Calculated properties

crystal & symmetry & case & expt. & theory & result \\
\hline
cubic SrVO3 & Pm-3m & (100) surface & - & DFT-r2SCAN & surface energy per unit area 1.26 J/m² \\
SrZrSe3 & Pnma & - & - & DFT-r2SCAN & shear modulus G 28 GPa; modulus of elasticity 70 GPa \\
YPd2O4 & I41/a & - & - & derived from r2SCAN and from the RPA on formation and cohesion (on r2SCAN's orbitals) & random-phase approximation energy of formation relative to the DFT value 0.016 eV/atom \\
GeV3O9 & P4/ncc & - & - & r2SCAN+U & net magnetization 0.00 Bohr magnetons per atom \\
hexagonal Bi$_3$AgZr$_5$ & P6$_3$/mcm & - & - & DFT-r2SCAN & B$_0$ 110 GPa \\
Si5O(PO4)6 & R-3 & - & - & the RPA on the volume (on r2SCAN's orbitals) & RPA equilibrium volume 11.90 Å^3/atom \\
monoclinic AlYSe$_3$ & Pm & - & - & DFT-HSE06 & calculated band-gap energy 2.43 eV \\
tetragonal Zn$_4$TeSe$_3$ & I-42m & - & - & DFT-r2SCAN & shear modulus G 29 GPa; modulus of elasticity 74 GPa \\
tetragonal AlAsO$_4$ & I-4 & (112) surface plane & - & DFT-r2SCAN & surface energy per unit area 1.22 J/m² \\
monoclinic Al$_2$Ca$_5$Si$_3$O$_{14}$ & C2/c & - & - & DFT-r2SCAN & B$_0$ 172 GPa \\
Cu5S4 & I-42m & - & - & DFT-r2SCAN & average discharge voltage to a 0.05 V cutoff vs. Li metal 1.52 V; Li storage capacity down to 0.05 V 631 mAh/g; volume change on Li uptake down to 0.05 V 92 % \\
triclinic V$_2$Si$_2$O$_7$ & P-1 & double counting: following, kelvin: 600 & - & r2SCAN+DMFT at 600 K & magnetic-ion contribution to the states at the poorer edge of the DMFT gap (0 if there is no gap or a wide band sets it) 90 % \\
CeScSi-type TiTbGe & - & (001) surface plane & - & DFT-r2SCAN & vacuum work function 2.38 eV \\
Y3NiAlS7 & P63 & - & - & DFT-HSE06 & calculated smallest direct band-gap energy E$_g$,dir 2.95 eV \\
orthorhombic CrNiO$_4$ & Cmcm & - & - & DFT-r2SCAN & net magnetization 0.00 Bohr magnetons per atom \\
matlockite-type BaBrF & P4/nmm & - & density 4.96 g/cm³ (291 K) & DFT-r2SCAN & D$_{calc}$ 5.13 g/cm³; formation energy ΔE$_{cp}$ relative to the most competing phases -66 meV per atom; cohesive energy E$_c$ 4.86 eV/atom \\
orthorhombic Mn$_2$ReB & Cmcm & - & - & DFT-r2SCAN & volume 11.0 Å^3/atom \\
tetragonal AlCo$_5$Zr$_2$B$_2$ & P4/mbm & - & - & DFT-r2SCAN & D$_{calc}$ 7.60 g/cm³; formation energy ΔE$_{cp}$ relative to the most competing phases 22 meV per atom; cohesive energy E$_c$ 5.60 eV/atom; density of states at the Fermi energy 0.33 per eV per atom \\
triclinic W$_2$ZnCuO$_8$ & P1 & - & - & r2SCAN+U & maximum on-site magnetic moment 0.74 μ_B; magnetisation μ$_{0M}$ 0.00 T; E(lowest non-FM order) − E(FM) -2 meV per magnetic atom \\
TiVGaN & P-3m1 & - & - & DFT-r2SCAN & volume 12.2 Å^3/atom \\
half-Heusler SnNiTh & - & - & - & r2SCAN+rVV10 & net magnetization 0.00 Bohr magnetons per atom \\
TaGe & Pnma & (210) surface & - & DFT-r2SCAN & surface energy per unit area 0.84 J/m² \\
La3Zn2Ge2 & Immm & (001) surface & - & DFT-r2SCAN & surface energy per unit area 0.62 J/m² \\
tetragonal Co$_4$Nb$_4$Si$_7$ & I4/mmm & - & - & DFT-r2SCAN & net magnetization 0.00 Bohr magnetons per atom \\